Relaxed structures from a DFT study of interstitial H in amorphous In-Al oxide (In:Al = 2:1)

They can include metastable forms and reference structures, such as a clean host or a free molecule. Learned potentials proposed many of the starting structures, and made any amorphous part.

A periodic cell (Al20HIn40O90, charge +1), relaxed in r2SCAN:
151
Lattice="12.3794 0 0 0 12.3794 0 0 0 12.3794" pbc="T T T"
O 7.403 5.197 -0.001
O 1.066 2.282 0.29
O 8.871 7.736 0.322
Al 6.34 0.021 0.359
In 5.6 4.027 0.408
O 4.037 5.443 0.364
In 7.988 9.618 0.379
O 9.84 10.565 0.416
O 4.596 12.359 0.412
In 2.342 4.023 0.517
In 11.165 5.315 0.61
In 11.099 8.869 0.567
O 6.13 7.646 0.782
In 2.002 8.937 1.295
O 7.588 0.104 1.555
In 9.569 1.003 1.579
O 11.332 3.38 1.606
In 7.837 6.396 1.701
O 11.625 0.585 1.761
In 3.967 1.521 1.779
O 5.869 2.464 1.768
O 2.195 0.121 2.048
O 0.081 9.824 2.075
O 3.821 9.979 2.093
O 9.639 5.425 2.17
O 11.186 7.481 2.232
O 8.671 2.812 2.347
O 7.215 9.932 2.309
O 2.603 3.032 2.45
In 0.59 2.05 2.461
O 6.651 4.836 2.711
In 5.549 8.735 2.799
Al 7.021 3.088 2.916
Al 7.807 11.427 2.947
Al 10.166 3.61 2.98
O 1.671 8.077 3.14
Al 3.261 11.394 3.067
O 4.623 0.119 3.21
O 4.355 6.922 3.219
In 11.62 11.447 3.192
O 9.499 11.941 3.238
O 7.081 7.321 3.398
Al 12.284 8.433 3.382
Al 10.488 6.396 3.571
Al 5.651 5.838 3.837
Al 2.727 6.931 3.945
O 11.029 4.775 4.01
O 1.852 5.424 3.976
O 10.378 2.24 4.209
O 11.292 9.637 4.336
O 0.2 0.549 4.446
O 0.587 3.189 4.363
O 6.858 2.364 4.528
In 2.841 3.623 4.532
O 12.018 6.999 4.529
O 7.191 12.012 4.483
O 4.819 4.389 4.564
Al 0.255 5.021 4.649
O 2.703 10.902 4.684
O 5.466 9.364 4.845
In 5.303 0.911 4.948
O 9.427 6.755 4.957
In 8.869 0.904 5.069
Al 7.836 7.484 5.05
O 8.346 9.218 5.142
O 3.24 1.646 5.307
Al 11.88 2.022 5.305
O 6.353 6.318 5.431
Al 9.98 9.807 5.491
O 2.953 7.392 5.616
In 1.77 0.064 5.814
In 3.74 9.3 5.931
In 6.859 10.504 5.955
O 9.769 11.468 5.966
In 6.147 3.863 6.11
O 0.148 5.232 6.442
O 10.589 1.429 6.579
O 8.158 3.885 6.607
O 2.817 4.309 6.622
In 11.324 7.111 6.557
O 5.389 11.915 6.562
O 0.627 2.171 6.784
O 0.17 11.427 6.869
O 10.521 9.091 7.019
O 7.821 0.971 7.056
O 5.309 2.187 7.05
In 2.09 6.192 7.149
Al 5.979 6.855 7.074
O 7.706 7.385 7.118
Al 10.913 12.102 7.132
O 0.729 7.791 7.336
In 3.146 2.44 7.434
Al 6.168 0.739 7.629
O 4.89 8.077 7.564
In 8.599 5.522 7.682
O 2.921 9.966 7.67
O 2.417 0.504 7.836
In 9.167 2.417 7.787
O 5.93 5.275 7.848
In 0.822 9.705 7.903
O 7.501 10.234 7.901
In 12.376 3.739 8.028
O 10.177 6.801 8.33
In 8.905 8.706 8.314
O 10.276 4.139 8.394
O 10.903 12.219 8.866
In 3.457 11.511 9.036
O 2.987 6.174 9.138
O 5.553 0.184 9.204
In 0.596 0.514 9.174
O 3.675 3.098 9.329
O 0.03 5.392 9.342
In 3.813 8.174 9.346
In 4.688 4.911 9.503
O 1.215 10.889 9.582
O 8.343 2.295 9.655
O 0.128 2.457 9.664
Al 10.61 5.487 9.718
O 8.541 5.652 9.832
In 6.722 10.657 9.783
O 1.757 8.412 9.889
O 4.604 10.016 10.074
O 7.939 8.837 10.215
O 8.478 11.732 10.375
O 2.943 0.466 10.605
In 4.687 1.756 10.619
O 5.327 6.836 10.602
O 5.984 3.716 10.702
In 1.036 6.6 10.682
Al 8.266 1.007 10.813
H 10.904 7.674 10.815
O 11.504 9.573 10.805
In 10.514 11.404 10.842
In 8.201 3.907 10.921
Al 0.945 9.633 10.926
O 11.01 6.737 11.068
In 7.471 7.008 11.08
O 12.185 0.261 11.278
O 10.406 4.237 11.259
O 6.698 1.238 11.555
In 11.593 2.37 11.567
O 9.624 1.423 11.901
O 6.406 10.723 11.987
O 2.012 10.519 12.139
O 0.659 8.207 12.236
In 4.222 10.351 12.203
In 1.652 0.227 12.302
Al 4.703 7.016 12.314
O 3.565 8.314 12.298
O 3.892 2.72 12.355
O 0.835 5.324 12.374

A periodic cell (Al20HIn40O90, charge +1), relaxed in HSE06:
151
Lattice="12.3794 0 0 0 12.3794 0 0 0 12.3794" pbc="T T T"
O 8.757 7.654 0.204
Al 6.385 0.003 0.34
O 1.044 2.286 0.285
In 5.57 4.018 0.366
O 4.015 5.426 0.375
In 8.004 9.58 0.366
O 9.845 10.482 0.397
O 4.652 12.34 0.442
In 2.332 4.003 0.505
In 11.232 8.915 0.533
In 11.16 5.173 0.567
O 6.108 7.607 0.789
In 2.042 8.962 1.302
O 7.628 0.114 1.537
In 9.593 1.037 1.589
O 5.872 2.502 1.746
O 11.326 3.357 1.668
In 7.832 6.347 1.675
O 11.636 0.596 1.789
In 3.993 1.527 1.763
O 2.232 0.136 2.011
O 0.136 9.861 2.079
O 3.851 9.985 2.097
O 9.668 5.443 2.154
O 11.116 7.604 2.266
O 7.228 9.944 2.278
O 8.683 2.818 2.377
O 2.603 3.028 2.44
In 0.593 2.067 2.461
O 6.667 4.846 2.734
In 5.573 8.736 2.788
Al 7.018 3.101 2.912
Al 7.84 11.431 2.923
Al 10.17 3.625 3.03
Al 3.287 11.413 3.041
O 1.661 8.064 3.108
O 4.625 0.155 3.216
O 4.357 6.938 3.214
In 11.644 11.466 3.205
O 9.526 11.953 3.228
O 7.107 7.33 3.358
Al 12.281 8.463 3.381
Al 10.489 6.436 3.559
Al 5.65 5.851 3.832
Al 2.723 6.942 3.928
O 11.021 4.812 4.034
O 1.847 5.439 3.998
O 10.372 2.261 4.263
O 0.582 3.212 4.362
O 11.329 9.684 4.351
O 0.215 0.569 4.471
O 6.814 2.392 4.518
In 2.837 3.642 4.521
O 12.017 7.027 4.539
O 7.227 12.025 4.458
O 4.809 4.422 4.57
Al 0.248 5.045 4.673
O 2.717 10.921 4.652
O 5.487 9.375 4.831
In 5.301 0.939 4.942
O 9.427 6.768 4.957
Al 7.841 7.497 5.016
In 8.905 0.879 5.074
O 8.355 9.23 5.121
O 3.23 1.668 5.304
Al 11.898 2.045 5.334
O 6.355 6.364 5.407
Al 9.989 9.808 5.483
O 2.941 7.436 5.588
In 1.794 0.053 5.799
In 3.76 9.317 5.894
In 6.877 10.524 5.923
O 9.789 11.466 5.975
In 6.135 3.867 6.101
O 0.156 5.274 6.477
O 5.416 11.939 6.522
O 10.601 1.424 6.607
O 8.131 3.906 6.639
O 2.825 4.336 6.609
In 11.342 7.144 6.581
O 0.616 2.257 6.81
O 0.192 11.436 6.878
O 7.829 0.998 7.027
O 5.302 2.198 7.04
O 10.495 9.08 7.009
In 2.123 6.227 7.113
Al 5.973 6.859 7.055
O 7.697 7.373 7.124
Al 10.929 12.099 7.141
In 3.116 2.459 7.405
O 0.748 7.814 7.356
Al 6.178 0.754 7.601
O 4.86 8.053 7.56
O 2.952 10.045 7.591
In 8.636 5.545 7.658
O 2.416 0.525 7.821
In 9.165 2.434 7.772
O 5.872 5.28 7.813
In 0.893 9.727 7.89
O 7.494 10.233 7.866
In 12.351 3.806 8.075
In 8.883 8.701 8.297
O 10.264 4.155 8.402
O 10.167 6.816 8.355
O 10.939 12.208 8.873
In 3.484 11.527 9.011
In 0.605 0.514 9.126
O 2.958 6.166 9.123
O 5.574 0.186 9.171
O 3.658 3.075 9.302
In 4.639 4.883 9.444
In 3.851 8.151 9.366
O 12.316 5.451 9.473
O 0.181 2.464 9.636
O 1.303 10.912 9.553
O 8.383 2.257 9.654
Al 10.532 5.5 9.792
O 8.514 5.634 9.831
In 6.735 10.646 9.754
O 1.817 8.43 9.887
O 4.619 10.018 10.052
O 7.865 8.787 10.152
O 8.503 11.688 10.338
O 3.033 0.441 10.62
In 4.71 1.759 10.586
O 5.261 6.804 10.608
O 5.949 3.703 10.655
In 1.062 6.636 10.704
Al 8.299 0.957 10.794
In 8.148 3.876 10.878
Al 1.03 9.675 10.912
O 11.627 9.696 10.881
In 10.543 11.436 10.876
In 7.362 6.978 11.033
O 12.259 0.267 11.24
O 10.345 4.077 11.248
O 10.778 6.62 11.34
O 6.735 1.224 11.535
In 11.61 2.312 11.493
H 9.964 7.084 11.663
O 9.692 1.261 11.88
O 6.442 10.706 11.965
O 2.066 10.539 12.143
O 0.737 8.19 12.221
In 4.256 10.364 12.182
In 1.703 0.251 12.277
O 3.883 2.703 12.333
Al 4.674 7 12.342
O 3.59 8.336 12.309
O 7.362 5.146 12.354
O 0.841 5.3 12.355

A periodic cell (Al20HIn40O90, charge +1), relaxed in r2SCAN:
151
Lattice="12.3794 0 0 0 12.3794 0 0 0 12.3794" pbc="T T T"
O 7.31 5.151 0.058
O 9.959 10.272 0.081
O 0.893 5.464 0.205
O 1.005 2.302 0.297
In 10.785 8.371 0.273
In 7.968 9.648 0.277
O 4.558 0.038 0.413
Al 6.304 0.08 0.395
In 5.511 4.013 0.358
O 3.983 5.442 0.403
O 8.706 7.675 0.359
In 2.31 4.039 0.555
In 11.181 5.157 0.629
O 6.011 7.663 0.79
In 1.925 9.054 1.315
O 7.542 0.163 1.607
In 9.541 1.085 1.665
O 11.297 3.335 1.682
In 7.767 6.332 1.731
O 11.584 0.594 1.768
In 3.937 1.546 1.811
O 5.783 2.585 1.843
O 2.161 0.186 2.062
O 3.798 10.03 2.116
O 9.637 5.445 2.164
O 11.164 7.579 2.199
O 7.214 9.953 2.242
O 0.296 9.956 2.272
O 8.609 2.88 2.366
In 0.575 2.027 2.489
O 2.584 3.06 2.49
In 5.511 8.78 2.789
Al 6.978 3.134 2.985
Al 10.118 3.644 3.019
O 6.698 4.883 2.955
O 1.652 7.96 3.023
Al 7.759 11.432 2.965
Al 3.207 11.43 3.094
O 4.586 0.142 3.234
In 11.59 11.455 3.192
O 9.457 11.933 3.241
O 7.057 7.387 3.346
Al 12.295 8.497 3.332
O 4.374 6.958 3.358
Al 10.534 6.429 3.479
O 11.016 4.807 4.014
Al 5.686 5.932 4.014
Al 2.704 6.949 3.966
O 1.875 5.412 4.067
O 10.328 2.24 4.173
O 11.213 9.635 4.301
O 0.56 3.176 4.389
O 12.068 7.008 4.438
O 0.138 0.547 4.488
O 7.154 11.987 4.53
O 6.819 2.351 4.576
In 2.873 3.641 4.583
Al 0.251 4.988 4.652
O 2.654 10.953 4.721
O 4.831 4.544 4.821
O 5.378 9.5 4.807
O 9.475 6.831 4.874
Al 7.896 7.558 4.886
In 5.274 0.869 4.993
In 8.8 0.919 5.102
O 8.286 9.253 5.135
O 3.229 1.664 5.342
Al 11.819 2.04 5.307
O 6.532 6.541 5.535
Al 9.93 9.823 5.469
O 2.79 7.506 5.633
In 1.685 0.071 5.848
In 3.688 9.364 5.964
In 6.808 10.466 6.043
O 9.727 11.461 6.017
In 6.228 3.83 6.203
O 0.017 5.243 6.439
In 11.232 7.096 6.35
O 10.489 1.47 6.504
O 5.36 11.911 6.641
O 8.23 3.871 6.685
O 2.58 4.263 6.667
O 0.51 2.139 6.842
O 10.482 8.968 6.893
O 0.077 11.482 7.023
O 7.799 0.995 7.107
O 5.295 2.196 7.107
In 1.996 6.235 7.116
Al 6.195 6.983 7.212
Al 10.829 12.197 7.151
In 3.134 2.441 7.458
O 0.494 7.692 7.537
O 5.068 8.246 7.507
O 7.905 7.381 7.572
Al 6.158 0.75 7.685
O 2.401 0.489 7.817
O 2.794 9.846 7.758
In 9.217 2.374 7.893
O 6.048 5.334 7.879
In 8.589 5.467 7.875
O 7.577 10.246 7.959
In 0.012 3.789 8.086
In 0.332 9.647 8.067
O 10.268 4.18 8.501
O 10.416 6.867 8.648
In 9.138 8.885 8.592
H 11.342 7.191 8.66
O 10.76 0.197 8.857
O 3.131 6.241 8.878
In 3.413 11.475 9.01
In 0.574 0.545 9.109
O 5.522 0.194 9.25
In 3.786 8.228 9.169
O 3.651 3.131 9.333
In 4.682 4.942 9.446
O 0.03 5.354 9.546
O 10.948 9.607 9.521
O 1.125 10.864 9.618
O 8.305 2.29 9.708
O 0.178 2.476 9.702
In 6.666 10.658 9.783
Al 10.609 5.423 9.983
O 8.605 5.657 9.993
O 1.822 8.325 9.993
O 4.56 10.012 10.099
O 7.819 8.891 10.402
O 8.425 11.728 10.408
O 2.878 0.497 10.529
In 4.641 1.756 10.612
O 5.245 6.823 10.625
In 10.501 11.322 10.642
O 5.948 3.734 10.67
Al 8.245 0.994 10.866
In 0.845 6.71 10.879
Al 1.26 9.702 10.93
In 8.15 3.866 11.006
In 7.347 6.996 11.105
O 12.169 0.168 11.241
O 10.357 4.072 11.316
O 11.032 6.609 11.423
In 11.54 2.236 11.538
O 6.683 1.309 11.609
O 9.583 1.39 11.968
O 6.367 10.802 12.009
O 0.409 8.635 12.084
O 2.16 10.621 12.148
In 1.664 0.292 12.276
O 3.825 2.707 12.349
Al 4.59 7.029 12.327
In 4.284 10.33 12.27
O 3.435 8.318 12.374

A periodic cell (Al20HIn40O90, charge +1), relaxed in HSE06:
151
Lattice="12.3794 0 0 0 12.3794 0 0 0 12.3794" pbc="T T T"
O 3.463 8.334 0.04
O 7.313 5.131 0.062
O 9.952 10.237 0.062
O 0.876 5.422 0.197
O 0.987 2.292 0.291
In 5.5 4.023 0.334
In 10.778 8.349 0.274
In 7.967 9.636 0.285
O 4.576 0.036 0.407
Al 6.319 0.075 0.379
O 3.971 5.436 0.405
O 8.694 7.669 0.355
In 2.306 4.025 0.558
In 11.169 5.115 0.624
O 6.018 7.637 0.795
In 1.935 9.072 1.326
O 7.548 0.173 1.597
In 9.544 1.101 1.674
O 11.289 3.334 1.715
In 7.769 6.323 1.731
O 11.579 0.606 1.809
In 3.951 1.55 1.795
O 5.778 2.621 1.83
O 2.179 0.191 2.043
O 3.81 10.044 2.126
O 9.653 5.459 2.16
O 11.152 7.615 2.209
O 7.209 9.968 2.237
O 0.334 9.983 2.312
O 8.614 2.881 2.398
In 0.57 2.044 2.481
O 2.584 3.051 2.483
In 5.517 8.785 2.797
Al 6.97 3.146 2.986
O 6.712 4.897 2.968
O 1.647 7.946 2.999
Al 7.762 11.446 2.958
Al 10.12 3.646 3.051
Al 3.217 11.445 3.093
O 4.579 0.172 3.236
In 11.596 11.465 3.216
O 9.459 11.944 3.237
O 7.071 7.401 3.336
Al 12.299 8.511 3.329
O 4.377 6.972 3.37
Al 10.543 6.445 3.475
O 11.009 4.824 4.033
Al 5.689 5.941 4.015
Al 2.698 6.952 3.959
O 1.875 5.412 4.07
O 10.314 2.25 4.218
O 11.21 9.646 4.303
O 0.551 3.178 4.37
O 12.077 7.02 4.43
O 0.134 0.547 4.517
O 7.169 11.996 4.527
O 6.783 2.367 4.571
In 2.876 3.646 4.58
Al 0.252 4.984 4.657
O 2.671 10.973 4.724
O 4.831 4.557 4.817
O 5.376 9.512 4.807
O 9.492 6.861 4.87
Al 7.906 7.568 4.876
In 5.27 0.887 4.988
In 8.82 0.894 5.112
O 8.285 9.262 5.15
O 3.225 1.676 5.349
Al 11.822 2.049 5.318
O 6.547 6.552 5.523
Al 9.931 9.828 5.473
O 2.767 7.526 5.621
In 1.687 0.065 5.852
In 3.69 9.363 5.958
In 6.799 10.474 6.036
O 9.746 11.466 6.026
In 6.217 3.837 6.194
In 11.254 7.11 6.333
O 0.026 5.259 6.443
O 10.487 1.474 6.538
O 5.373 11.935 6.617
O 8.21 3.9 6.695
O 2.589 4.267 6.65
O 0.5 2.184 6.833
O 10.482 8.967 6.897
O 0.084 11.454 6.997
O 7.791 1.013 7.098
O 5.29 2.212 7.106
In 1.998 6.24 7.098
Al 6.2 6.978 7.199
Al 10.857 12.205 7.153
In 3.124 2.45 7.448
O 0.491 7.709 7.548
O 5.083 8.24 7.49
O 7.906 7.375 7.567
Al 6.149 0.764 7.672
O 2.382 0.497 7.823
O 2.877 9.858 7.773
In 9.181 2.403 7.868
O 6.051 5.335 7.867
In 8.593 5.481 7.886
O 7.552 10.249 7.956
In 12.364 3.784 8.095
In 0.187 9.644 8.08
O 10.255 4.177 8.5
O 10.407 6.847 8.645
H 11.337 7.144 8.643
In 9.095 8.881 8.582
O 3.179 6.257 8.808
O 10.826 0.128 8.868
In 3.435 11.482 8.999
In 3.786 8.249 9.131
O 5.503 0.202 9.232
In 0.599 0.507 9.152
O 3.661 3.134 9.317
In 4.686 4.948 9.424
O 10.88 9.585 9.518
O 0.019 5.343 9.556
O 1.094 10.795 9.609
O 8.349 2.288 9.719
O 0.167 2.444 9.688
In 6.669 10.659 9.789
Al 10.6 5.412 9.988
O 8.594 5.658 9.999
O 1.872 8.26 10.053
O 4.568 10.017 10.107
O 7.795 8.877 10.394
O 8.434 11.73 10.398
O 2.858 0.48 10.524
In 4.623 1.758 10.598
O 5.245 6.796 10.642
In 10.501 11.299 10.648
O 5.942 3.734 10.66
Al 8.263 0.99 10.87
In 0.82 6.692 10.904
Al 1.294 9.661 10.931
In 8.132 3.871 10.986
In 7.331 6.993 11.119
O 12.173 0.142 11.256
O 10.35 4.053 11.315
O 11.028 6.588 11.441
In 11.539 2.213 11.508
O 6.69 1.3 11.588
O 9.602 1.369 11.979
O 6.38 10.793 12.009
O 0.403 8.633 12.091
O 2.17 10.612 12.141
In 1.658 0.277 12.286
O 3.819 2.702 12.336
Al 4.588 7.023 12.336
In 4.292 10.332 12.271

A periodic cell (Al20HIn40O90, charge -1), relaxed in r2SCAN:
151
Lattice="12.3794 0 0 0 12.3794 0 0 0 12.3794" pbc="T T T"
O 7.392 5.14 0.016
In 2.256 4.254 0.07
O 10.016 10.206 0.106
O 0.976 2.416 0.161
In 10.877 8.275 0.189
O 8.733 7.679 0.301
In 8.025 9.65 0.319
O 4.624 0.028 0.397
Al 6.364 0.065 0.375
In 5.549 4.05 0.416
O 4.091 5.506 0.507
In 10.971 5.076 0.608
O 6.104 7.682 0.792
O 0.604 5.148 1.329
In 1.961 9.029 1.266
O 7.675 0.124 1.51
In 9.679 1.164 1.634
O 11.031 3.188 1.643
In 3.902 1.576 1.735
H 0.876 5.995 1.723
In 7.764 6.38 1.709
O 11.732 0.618 1.789
O 5.832 2.469 1.754
O 2.219 0.146 1.971
O 3.84 10 2.109
O 9.569 5.446 2.231
In 0.563 2.286 2.314
O 11.064 7.644 2.265
O 7.303 9.953 2.276
O 0.487 9.973 2.448
O 8.566 2.825 2.478
O 2.582 3.038 2.45
O 6.603 4.854 2.755
O 1.576 7.734 2.833
In 5.583 8.783 2.777
Al 7.879 11.462 2.911
Al 6.913 3.102 2.959
Al 3.234 11.425 3.029
Al 10.044 3.647 3.09
O 4.599 0.154 3.174
O 4.388 6.962 3.223
In 11.704 11.482 3.224
O 9.562 11.993 3.208
Al 12.293 8.477 3.344
O 7.104 7.359 3.406
Al 10.493 6.461 3.55
Al 5.638 5.875 3.877
Al 2.732 6.924 3.852
O 11.012 4.815 3.995
O 1.896 5.422 4.138
O 10.329 2.276 4.276
O 0.54 3.195 4.322
O 11.246 9.643 4.331
In 2.844 3.582 4.5
O 12.04 7.02 4.503
O 7.226 12.017 4.454
O 0.136 0.499 4.6
O 6.737 2.381 4.565
O 4.801 4.453 4.624
Al 0.241 5.03 4.628
O 2.724 10.961 4.683
O 5.466 9.46 4.801
In 5.263 0.879 4.933
O 9.461 6.773 4.99
In 8.877 0.899 5.079
Al 7.868 7.495 5.053
O 8.348 9.226 5.157
O 3.244 1.638 5.333
Al 11.882 2.034 5.31
O 6.391 6.364 5.442
O 2.908 7.534 5.485
Al 9.981 9.813 5.5
In 1.754 0.053 5.851
In 3.737 9.387 5.903
In 6.88 10.513 5.961
O 9.77 11.476 5.984
In 6.13 3.866 6.144
O 0.105 5.237 6.422
O 10.596 1.454 6.595
O 8.151 3.898 6.625
O 2.798 4.3 6.589
In 11.319 7.117 6.551
O 5.409 11.927 6.564
O 0.643 2.215 6.771
In 2.098 6.226 6.938
O 7.817 0.986 7.038
O 10.537 9.097 7.024
O 5.298 2.217 7.123
Al 6.048 6.886 7.088
O 0.17 11.461 7.055
Al 10.896 12.139 7.146
O 7.773 7.381 7.156
O 0.74 7.799 7.288
In 3.125 2.466 7.445
O 4.991 8.167 7.473
Al 6.17 0.763 7.635
In 8.663 5.52 7.714
O 2.894 9.898 7.697
O 2.466 0.512 7.818
In 9.175 2.419 7.797
O 5.954 5.308 7.853
O 7.557 10.232 7.903
In 12.355 3.772 8.023
In 0.613 9.632 8.115
O 10.265 4.146 8.409
O 10.21 6.825 8.41
In 8.971 8.699 8.382
O 3.078 6.244 8.862
O 10.813 12.35 8.871
In 3.461 11.513 9.047
In 0.609 0.454 9.086
O 5.575 0.191 9.207
In 3.766 8.287 9.15
O 3.637 3.153 9.338
O 12.376 5.391 9.377
In 4.676 4.949 9.47
O 0.18 2.405 9.582
O 1.416 10.928 9.6
O 8.351 2.222 9.654
In 6.719 10.65 9.769
Al 10.627 5.539 9.863
O 8.535 5.633 9.866
O 1.813 8.337 9.931
O 11.68 9.583 10.052
O 4.637 10.019 10.059
O 7.901 8.814 10.232
O 8.491 11.659 10.398
In 1.453 6.313 10.542
O 2.98 0.526 10.605
In 4.69 1.794 10.621
O 5.287 6.808 10.617
O 5.956 3.721 10.68
In 10.57 11.246 10.696
Al 8.305 0.94 10.827
In 8.136 3.853 10.888
Al 0.978 9.613 10.882
In 7.407 6.968 11.074
O 12.203 0.17 11.217
O 10.339 4.026 11.2
In 11.536 2.227 11.393
O 10.959 6.492 11.428
O 6.739 1.26 11.551
O 9.649 1.315 11.921
O 6.412 10.754 11.999
O 2.061 10.567 12.093
O 0.516 8.462 12.224
In 4.232 10.382 12.202
In 1.645 0.266 12.27
O 3.833 2.796 12.319
Al 4.671 7.057 12.333
O 3.549 8.36 12.33

A periodic cell (Al20HIn40O90, charge -1), relaxed in HSE06:
151
Lattice="12.3794 0 0 0 12.3794 0 0 0 12.3794" pbc="T T T"
O 7.389 5.134 0.017
O 0.97 2.415 0.147
O 10.012 10.17 0.067
In 10.876 8.254 0.197
O 8.711 7.682 0.304
Al 6.387 0.041 0.36
In 5.537 4.06 0.405
In 8.033 9.647 0.351
O 4.657 12.378 0.425
O 4.08 5.501 0.475
In 10.966 5.058 0.611
O 6.095 7.671 0.806
O 0.621 5.116 1.257
In 1.958 9.039 1.271
O 7.689 0.126 1.5
In 9.688 1.181 1.648
In 3.912 1.568 1.728
O 5.826 2.498 1.741
O 11.023 3.194 1.669
H 0.896 5.939 1.69
In 7.753 6.37 1.712
O 11.733 0.644 1.838
O 2.24 0.129 1.935
O 3.839 9.994 2.124
O 9.571 5.456 2.225
In 0.565 2.321 2.299
O 11.066 7.649 2.265
O 7.291 9.973 2.281
O 8.561 2.828 2.503
O 2.584 2.972 2.509
O 0.514 9.984 2.491
O 6.591 4.863 2.774
O 1.564 7.722 2.813
In 5.574 8.782 2.781
Al 7.881 11.479 2.91
Al 6.901 3.112 2.958
Al 3.232 11.427 3.025
Al 10.04 3.649 3.112
O 4.582 0.169 3.188
O 4.373 6.965 3.234
In 11.714 11.489 3.24
O 9.566 12 3.204
Al 12.289 8.48 3.343
O 7.1 7.375 3.389
Al 10.491 6.473 3.552
Al 2.71 6.919 3.844
Al 5.615 5.876 3.886
O 11.005 4.829 4.001
O 1.878 5.416 4.143
O 10.309 2.283 4.307
O 0.517 3.194 4.324
O 11.221 9.646 4.312
In 2.829 3.579 4.52
O 12.03 7.036 4.514
O 7.244 12.029 4.457
O 0.117 0.483 4.643
O 6.673 2.406 4.557
Al 0.229 5.023 4.645
O 4.771 4.484 4.665
O 2.723 10.986 4.691
O 5.441 9.475 4.798
In 5.247 0.893 4.931
O 9.451 6.787 4.973
Al 7.86 7.496 5.03
In 8.908 0.86 5.096
O 8.324 9.227 5.165
Al 11.869 2.03 5.317
O 3.243 1.651 5.371
O 6.391 6.385 5.428
O 2.87 7.547 5.472
Al 9.967 9.796 5.49
In 1.757 0.073 5.862
In 3.713 9.387 5.884
In 6.857 10.517 5.947
O 9.788 11.457 5.991
In 6.125 3.865 6.142
O 0.096 5.252 6.432
O 5.415 11.951 6.543
O 10.574 1.436 6.609
O 2.742 4.284 6.607
In 11.335 7.13 6.564
O 8.131 3.908 6.653
O 0.604 2.222 6.775
In 2.099 6.229 6.922
O 7.816 0.998 7.028
O 10.506 9.073 7.01
O 5.306 2.232 7.145
Al 6.041 6.881 7.076
O 0.192 11.446 7.063
Al 10.918 12.126 7.142
O 7.764 7.355 7.164
O 0.748 7.802 7.319
In 3.15 2.474 7.465
O 4.978 8.154 7.452
Al 6.173 0.768 7.625
In 8.675 5.521 7.721
O 2.919 9.912 7.694
O 2.459 0.533 7.835
In 9.158 2.423 7.794
O 5.92 5.307 7.833
O 7.528 10.23 7.887
In 12.339 3.767 8.023
In 0.647 9.64 8.131
In 8.935 8.69 8.346
O 10.262 4.134 8.41
O 10.209 6.814 8.403
O 3.094 6.259 8.838
O 10.845 12.322 8.867
In 0.605 0.442 9.083
In 3.775 8.313 9.126
In 3.477 11.531 9.052
O 5.581 0.19 9.192
O 3.656 3.17 9.349
O 12.369 5.379 9.382
In 4.693 4.962 9.471
O 0.18 2.389 9.576
O 1.454 10.94 9.606
O 8.384 2.225 9.672
In 6.741 10.65 9.767
Al 10.625 5.537 9.871
O 8.533 5.629 9.87
O 1.846 8.332 9.954
O 11.729 9.599 10.021
O 4.65 10.028 10.053
O 7.9 8.793 10.19
O 8.517 11.663 10.385
In 1.496 6.295 10.469
O 3.031 0.52 10.63
In 4.71 1.805 10.619
O 5.304 6.798 10.624
O 5.964 3.719 10.684
In 10.589 11.222 10.683
Al 8.327 0.936 10.835
In 8.141 3.859 10.889
Al 1 9.617 10.887
In 7.415 6.973 11.075
O 12.21 0.159 11.222
O 10.343 4.015 11.21
In 11.538 2.214 11.375
O 10.934 6.48 11.445
O 6.746 1.237 11.535
O 9.661 1.318 11.939
O 6.439 10.733 11.986
O 2.082 10.568 12.094
O 0.497 8.514 12.239
In 4.24 10.38 12.199
In 1.66 0.262 12.255
O 3.826 2.793 12.319
In 2.252 4.244 12.337
Al 4.673 7.058 12.332
O 3.562 8.37 12.351
